r2SCAN gives Li2Zn3SiAs4 in I-42m a formation energy from the elements of -0.41 eV per atom.
r2SCAN+rVV10 predicts that Li3AuS2 in #132 has a formation energy from the elements of -1.14 eV per atom.
r2SCAN+rVV10 gives CaMg3Ni2H8 in #15 a formation energy from the elements of -0.35 eV per atom.
r2SCAN+rVV10 predicts that CaHgSn in #186 has a formation energy from the elements of -0.63 eV per atom.